First-principles data

P_Si–H complex near the Si(001)/SiO2 interface, in the silicon, 7.8 Å away from interface 1
functional: r2SCAN meta-GGA
remark: one site in one model; not checked against measurements
hydrogen binding energy (positive when bound, relative to the free atom) for a charge-conserving reaction at q = +1: 0.85 eV

Si on Ga's site with added H near the interface of Si3N4 on the polar faces of GaN, depth 3.3 Å in the GaN, Ga-polar (0001) face against Si3N4, interface 1
functional: r2SCAN meta-GGA
remark: one site in one model; the passivant doesn't stay bonded at the defect; its depth differs with its charge; not checked against measurements
hydrogen binding energy (positive when bound, relative to the free atom) for a charge-conserving reaction at q = +1: 0.93 eV

N_O-H complex near the a-Al2O3/a-InGaZnO4 interface, z = 6.6 Å into amorphous InGaZnO4, with z = 0 at interface 2
functional: r2SCAN meta-GGA
remark: one site in one model; includes a wider rearrangement of the stack; the passivant doesn't stay bonded at the defect; not checked against measurements
Eb(H) at EF = EC of a-InGaZnO4 (vs. free H atom, Eb > 0 means bound): 3.53 eV

N on O's site with added H near the interface of amorphous Al2O3 on β-Ga2O3(-201), 3.3 Å into the β-Ga2O3 from interface 1
functional: HSE06 hybrid DFT
remark: one site in one model; the passivant doesn't stay bonded at the defect; not checked against measurements
hydrogen binding energy (positive when bound, relative to the free atom) for a charge-conserving reaction at q = +3: 3.97 eV
hydrogen binding energy (positive when bound, relative to the free atom) for a charge-conserving reaction at q = +1: 4.12 eV

V_O+H near the interface of the HfO2/SiO2/Si(001) stack, in amorphous SiO2, 0.1 Å from interface 1, where the upper (001) face of Si meets SiO2
functional: r2SCAN meta-GGA
remark: one site in one model; not checked against measurements
hydrogen binding energy (positive when bound, relative to the free atom) for a charge-conserving reaction at q = 0: 1.42 eV
dissociation energy to release a free H atom with the Fermi level at the VBM of Si (positive if bound): 2.05 eV
energy required to remove H as a free atom with EF at the center of the Si bandgap: 1.67 eV
binding energy Eb with respect to a free H atom (EF at the Si CBM, Eb > 0 if bound): 1.64 eV

an N vacancy with added H near the interface of SiO2 on GaN(1-100), 0.5 Å into the GaN from interface 1
functional: r2SCAN meta-GGA
remark: one site in one model; the defect moves or rebonds away from this site; includes a wider rearrangement of the stack; the passivant doesn't stay bonded at the defect; its depth differs with its charge; not checked against measurements
binding energy relative to an isolated H atom (positive if bound) with the Fermi level at the valence band maximum of GaN: 2.40 eV

N dangling-bond site backed by two Si with H added, close to the Si3N4/polar-Al0.25Ga0.75N interfaces, interface 2, Al0.25Ga0.75N (000-1) (N face)/amorphous Si3N4, d = 3.4 Å into the Si3N4
functional: r2SCAN meta-GGA
remark: one site in one model; a lower structure may be missing; a form with H as a separate proton is probably lower; not checked against measurements
hydrogen binding energy (positive when bound, relative to the free atom) for a charge-conserving reaction at q = 0: 4.26 eV
binding energy relative to an isolated H atom (positive if bound) with the Fermi level at the valence band maximum of Al0.25Ga0.75N: 4.26 eV

an O vacancy with added H near the interface of SiO2 on the polar faces of 4H-SiC (model 3), 0.8 Å into the amorphous SiO2 from interface 1, the Si face, (0001), of 4H-SiC against SiO2
functional: HSE06 hybrid DFT
remark: one site in one model; the carrier is trapped on other atoms nearby; its depth differs with its charge; not checked against measurements
hydrogen binding energy (positive when bound, relative to the free atom) for a charge-conserving reaction at q = -1: 1.98 eV

Si vacancy containing added H near the interface of Si3N4 with the (001) face of Si, in the silicon, 1.2 Å away from interface 1
functional: HSE06 hybrid DFT
remark: one site in one model; includes a wider rearrangement of the stack; its rebonding leaves an atom further out short of a bond; the passivant doesn't stay bonded at the defect; its depth differs with its charge; not checked against measurements
hydrogen binding energy (positive when bound, relative to the free atom) for a charge-conserving reaction at q = 0: 2.57 eV

C on N's site with added H near the interface of Al2O3 on GaN(0001), depth 6.1 Å in the GaN, N-polar (000-1) face against Al2O3, interface 2
functional: r2SCAN meta-GGA
remark: one site in one model; the passivant doesn't stay bonded at the defect; not checked against measurements
hydrogen binding energy (positive when bound, relative to the free atom) for a charge-conserving reaction at q = +1: 2.69 eV

B_Ge–H complex near the Ge(001)/GeO2 interface, in the germanium, 3.6 Å away from interface 1
functional: r2SCAN meta-GGA
remark: one site in one model; not checked against measurements
hydrogen binding energy (positive when bound, relative to the free atom) for a charge-conserving reaction at q = -1: 1.70 eV
dissociation energy to release a free H atom with the Fermi level at the VBM of Ge (positive if bound): 1.96 eV
energy required to remove H as a free atom with EF at the center of the Ge bandgap: 1.83 eV
binding energy Eb with respect to a free H atom (EF at the Ge CBM, Eb > 0 if bound): 1.70 eV

W_Ga-H complex near the a-Al2O3/a-InGa3Zn2O8 interface, z = 6.4 Å into amorphous InGa3Zn2O8, with z = 0 at interface 1
functional: r2SCAN meta-GGA
remark: one site in one model; includes a wider rearrangement of the stack; an unsure charge correction; not checked against measurements
hydrogen binding energy (positive when bound, relative to the free atom) for a charge-conserving reaction at q = +3: 3.29 eV
detachment energy of hydrogen as a free atom when the Fermi level lies at the valence band edge of amorphous InGa3Zn2O8: 5.00 eV
hydrogen binding energy (positive when bound, relative to the free atom) for a midgap Fermi level in amorphous InGa3Zn2O8: 4.15 eV
Eb(H) at EF = EC of a-InGa3Zn2O8 (vs. free H atom, Eb > 0 means bound): 3.29 eV